RPBE at r2SCAN's lattice run on β-Si3N4 (P63/m), Al on Si's site next to Si on N's site, charge +4, Cs symmetry, local vibrational mode: the 3rd highest of 3, mostly of atoms other than the defect's Al, in a phonon gap (remark: its lab check passed, but had no case like this; may lie within the host's longitudinal optical band) finished: ω_harm = 775 cm-1
r2SCAN+rVV10 run on amorphous SiO2 surface carrying 4.1 × 10¹⁴ OH/cm², band of the skeletal bend at CH bonded to two C and Hf (the lower in wavenumber of 2 such; 2 modes per cell) at the reacting site before the step O-H* + O-Hf(C5H5)(NMe2)2* → (O)2Hf(C5H5)(NMe2)* + HNMe2 (earlier: HfCp(NMe2)3 binds at O-H and loses NMe2 as HNMe2), computational cell 1.5 nm² in area (remark: such values missed their lab check in r2SCAN+rVV10; one small patch, and a learned potential made the glass) finished: intensity-weighted ⟨ν̃_harm⟩ = 631 cm-1, harmonic wavenumber after deuteration (H → D) = 554 cm-1
rev-vdW-DF2 run on hydrogen-covered 2×1 silicon (001) surface, band of the rock of SiH2 bonded to two Si (mixed with the rock of GeH2 bonded to two Si; one mode per cell) at the reacting site before the step H* + H* → H2(g) (with both atoms from the first of two neighbouring top atoms that aren't dimerised (SiH-H and GeH-H); each site atom also has an outer H), computational cell 2.4 nm² in area (remark: less sure, as it couples to atoms that were held) finished: harmonic vibrational wavenumber ν̃ = 400 cm-1
HSE06 at r2SCAN's lattice run on gallium nitride, B-for-Ga substitution, charge 0, C3v symmetry, local vibrational mode: the highest of 4, 2-fold degenerate (remark: may lie within the host's longitudinal optical band) finished: ω_harm = 776 cm-1
RPBE at r2SCAN's lattice run on alpha-Al2O3 (R-3c), La on Al's site next to interstitial H, charge -1, C1 symmetry, local vibrational mode: the 3rd highest of 3 finished: harmonic vibrational frequency (80-site supercell, single k-point) = 1185 cm-1
r2SCAN+rVV10 run on hydroxylated (-111) surface of monoclinic HfO2 with 2.3 terminal OH/nm² and 2.3 bridging OH/nm², band of the skeletal bend at C bonded to two C and N (mixed with the skeletal bend at CH bonded to two C; skeletal bend at Hf bonded to N and six O; the 3rd highest in wavenumber of 4 such; one mode per cell) at the reacting site after the step OH* + aniline → NHPh* + H2O, computational cell 1.3 nm² in area (remark: such values missed their lab check in r2SCAN+rVV10; the product may have lower forms) finished: harmonic vibrational wavenumber ν̃ = 496 cm-1, harmonic wavenumber after deuteration (H → D) = 449 cm-1
DFT (PBEsol) run on hydroxylated bixbyite In2O3(111) surface with 3.4 bridging OH/nm², band of the bend of OH bonded to three In (the higher in wavenumber of 2 such; 3 modes per cell), computational cell 1.8 nm² in area (remark: such values missed their lab check in r2SCAN+rVV10) finished: intensity-weighted ⟨ν̃_harm⟩ = 635 cm-1
ωB97X-D3(BJ) run on gaseous BiOCl⁺, doublet, cation of: chlorooxobismuth finished: vibrational wavenumber in the harmonic approximation (mode 1 out of 3, lowest first) = 142 cm-1, vibrational wavenumber in the harmonic approximation (mode 2 out of 3, lowest first) = 417 cm-1, vibrational wavenumber in the harmonic approximation (mode 3 out of 3, lowest first) = 638 cm-1
r2SCAN+rVV10 run on bare Co(0001), band of the antisymmetric C-H stretch of CH3 bonded to C (2 modes per cell) at the reacting site after the step EtSH → SEt* + H* (EtSH dissociates at a bond to H), 0.8 nm² cell (remark: such values missed their lab check in r2SCAN+rVV10; the product may have lower forms) finished: intensity-weighted ⟨ν̃_harm⟩ = 3077 cm-1, band position with Morse anharmonic correction = 2943 cm-1, harmonic wavenumber after deuteration (H → D) = 2279 cm-1
DFT (PBEsol) run on H-terminated Ge(100)-(2×1) (one H per dimer atom), band of the antisymmetric Mo-O stretch of O bonded to Mo (one mode per cell) at the reacting site after the step Ge-H* + MoO2Cl2 → Ge-MoO2Cl* + HCl, computational cell 1.3 nm² in area (remark: the product may have lower forms) finished: harmonic vibrational wavenumber ν̃ = 964 cm-1
ωB97X-D3(BJ) run on gaseous AsFCl⁻, singlet, anion of: chlorofluoroarsenic finished: vibrational wavenumber in the harmonic approximation (mode 1 out of 3, lowest first) = 183 cm-1, vibrational wavenumber in the harmonic approximation (mode 2 out of 3, lowest first) = 336 cm-1, vibrational wavenumber in the harmonic approximation (mode 3 out of 3, lowest first) = 568 cm-1